DFT results

| Compound | Space group | System | Method | Remark | EA [eV] |
|---|---|---|---|---|---|
| CsCaI3 | R-3c | (10-10) surface, 7.5 Å film | r²SCAN | - | 1.87 |
| monoclinic LiPoO₂Br(001) slab | No. 11 | 7.2 Å thick film | GGA-PBEsol | - | 4.13 |
| monoclinic yttrium selenide Y₂Se₃(010) slab | No. 15 | 6.0 Å thick film | HSE | - | 2.82 |
| orthorhombic RbO₄Br(100) slab | No. 62 | 4.7 Å thick film | MGGAC | - | 2.67 |
| monoclinic silver nickel oxide AgNiO₂(001) slab | No. 15 | 5.0 Å thick film | r²SCAN | - | 5.14 |
| orthorhombic gallium aluminum nitride Ga₂AlN₃(110) slab | No. 20 | 8.5 Å thick film | r²SCAN+D3(BJ)-ATM+SOC | - | 5.66 |
| monoclinic ordered AgIn₀.₅Ga₀.₅SeTe(100) slab | No. 5 | 6.2 Å thick film | r²SCAN | doubtful: the cells may differ in a second way, such as a distortion that only some of them made, so their differences needn't come from the stated change | 4.50 |
| tetragonal cadmium tin selenide CdSn₄Se₅(100) slab | No. 87 | 18.6 Å thick film | HSE | - | 3.54 |
| CdZn2S3 | Imm2 | (100) surface, 3.9 Å film | HSE | - | 3.15 |
| CuAsO₂ | - | atomically thin sheet | TM | - | 2.48 |
| monoclinic In₆P₅As(100) slab | No. 5 | 12.5 Å thick film | HISS | - | 3.84 |
| Li2CdGeS4 | Pmn21 | (110) surface, 10.2 Å film | HSE | - | 2.87 |
| ZrSi2O6 | C2/c | (001) surface, 7.6 Å film | r²SCAN+rVV10 | - | 2.80 |
| rhombohedral nickel fluoride NiF₃(11-20) slab | No. 148 | 12.0 Å thick film | HSE | - | 8.97 |
| tetragonal calcium tin sulfide CaSn₂S₃(110) slab | No. 139 | 11.4 Å thick film | r²SCAN | - | 2.74 |
| tetragonal potassium magnesium hydride K₂MgH₄(001) slab | No. 139 | 13.4 Å thick film | HSE | - | 0.70 |
| tetragonal copper zinc iodide Cu₂ZnI₄(101) slab | No. 121 | 10.6 Å thick film | HSE | - | 2.81 |
| tin oxide Sn₂O₃ | - | Sb atom occupying a Sn lattice site (SbSn) (6-fold site) in a sheet, on 1 of 12 sublattice sites | r²SCAN | doubtful | 3.91 |
| monoclinic ordered Sc₀.₅Ga₀.₅N(010) slab | No. 12 | 6.2 Å thick film | HSE | doubtful: the cells may differ in a second way, such as a distortion that only some of them made, so their differences needn't come from the stated change | 2.84 |
| tetragonal AcOCl(100) slab | No. 129 | 10.5 Å thick film | optPBE-vdW | - | 2.04 |
| tetragonal VCs₂OF₅(100) slab | No. 107 | 6.2 Å thick film | AM05 | - | 4.19 |
| orthorhombic zirconium tin sulfide ZrSnS₄ | No. 26 | atomically thin sheet, 1-layer | HSE06+D3 | - | 6.06 |
| monoclinic bismuth aluminum telluride BiAlTe₃(010) slab | No. 11 | 12.4 Å thick film | MS0 | - | 4.11 |
| rhombohedral ordered Cs₀.₂₅Rb₀.₇₅Au(10-10) slab | No. 166 | 8.3 Å thick film | HSE | - | 2.23 |
| monoclinic potassium selenide K₂Se₅(010) slab | No. 12 | 12.4 Å thick film | r²SCAN | - | 3.57 |
| Cd2ZnS3 | P63mc | (10-10) surface, 10.4 Å film | GGA-PBEsol | - | 4.34 |
| tetragonal Ga₂MgGeN₄(100) slab | No. 121 | 11.4 Å thick film | r²SCAN | - | 5.72 |
| cubic barium iron bismuth oxide Ba₂FeBiO₆(110) slab | No. 225 | 8.7 Å thick film | r²SCAN+rVV10 | not the ground state | 4.13 |
| tetragonal lithium barium arsenide Li₂BaAs₂(100) slab | No. 139 | 11.2 Å thick film | HSE | - | 2.11 |
| orthorhombic thallium titanium oxide Tl₂TiO₃(100) slab | No. 62 | 12.6 Å thick film | r²SCAN | - | 2.51 |
| cubic cesium lithium iron chloride Cs₂LiFeCl₆(110) slab | No. 225 | 7.1 Å thick film | HSE | not the ground state | 4.43 |
| orthorhombic ordered Hg₀.₂Zn₀.₈S₀.₆Se₀.₄(100) slab | No. 44 | 7.9 Å thick film | vdW-DF-cx | - | 3.94 |